compound	space group	system	theory	core-electron binding energy (CEBE) measured from the VB top [eV]	XPS chemical shift [eV]	core-level shift in the initial-state approximation [eV]	BE shift due to core-hole screening [eV]
strontium titanate	Imma, orthorhombic	Sr 3d level, reference: strontium, in space group 225	r2SCAN	131.30	-2.90	-4.42	1.52